According to rVV10, TeI3 in Cm, monoclinic (cell parameters taken from TeBr3) (remark: without LO-TO splitting) has a highest zone-center phonon of 183 cm-1.
According to optB86b-vdW, ScZnIn2 in P4/mmm (remark: without LO-TO splitting) has a highest zone-center phonon of 228 cm-1.